First-principles data

HSE06 run on m-hafnia, mercury-on-hafnium substitution, total spin moment of 0 μB in the 0 charge state and 1 μB in the -1 charge state (remark: a lower electronic state was found; the carrier changes its orbital on the way; one vibration describes it poorly; the host also self-traps holes; such barriers missed their lab check, and real ones can be far lower) finished: height of the crossing point above the initial-state minimum in the configuration coordinate diagram, hole capture at q = -1 = 0.00 eV
DD-r2SCAN run on low quartz (silicon dioxide), carbon interstitial, total spin moment of 0 μB in the 0 charge state and 1 μB in the -1 charge state (remark: one vibration describes it poorly; such barriers missed their lab check, and real ones can be far lower) finished: classical barrier to electron trapping by the defect in charge state 0, from configuration-coordinate curves = 0.77 eV, non-radiative electron-capture barrier by Marcus theory, starting from charge state 0 = 0.15 eV